{"formula": "HZO", "sg": "P2_1", "case": "Zr-site Pd, an ordered alloy, with the pure elements as reservoirs", "xc": "r2SCAN with HSE06 band edges", "remark": "not checked against measurements", "defect formation energy with E_F halfway between the VBM and CBM [eV]": 10.24, "preferred defect charge q with the electron chemical potential at mid-gap [e]": -2}
{"formula": "MgZn3Se4", "sg": "P-43m", "case": "P on Mg's site, an ordered alloy, with the pure elements as reservoirs", "xc": "r2SCAN with HSE06 band edges", "remark": "not checked against measurements", "defect formation energy with E_F halfway between the VBM and CBM [eV]": 4.70, "preferred defect charge q with the electron chemical potential at mid-gap [e]": 1}
{"formula": "Aurivillius-phase SrBi2Ta2O9", "sg": "Cmc21", "case": "Gd on Sr's site, with the pure elements as reservoirs", "xc": "rev-vdW-DF2 with HSE06 band edges", "remark": "the guest's 4f shell is frozen; not checked against measurements", "defect formation energy with E_F halfway between the VBM and CBM [eV]": -1.91, "preferred defect charge q with the electron chemical potential at mid-gap [e]": 1}
{"formula": "alpha-molybdenum ditelluride", "case": "interstitial Fe atom, with the pure elements as reservoirs", "xc": "DFT-HSE06", "remark": "a lower state may be missing; a hybrid suits this metal reservoir poorly; not checked against measurements", "defect formation energy with E_F halfway between the VBM and CBM [eV]": 1.25, "preferred defect charge q with the electron chemical potential at mid-gap [e]": 0.00, "ΔE_f(q = +2) with the Fermi energy at the VBM [eV]": 0.66, "ΔE_f(q = +1) with the Fermi energy at the VBM [eV]": 0.81, "ΔE_f(q = 0) with the Fermi energy at the VBM [eV]": 1.25, "ΔE_f(q = -2) with the Fermi energy at the VBM [eV]": 3.17}